Computed values

formula, symmetry, method, proportion of heat-carrying phonon scattering due to four-phonon processes at T = 300 K in r2SCAN+U [%]
monoclinic Li4O12Sn5, C2/c, r2SCAN+U, 5.9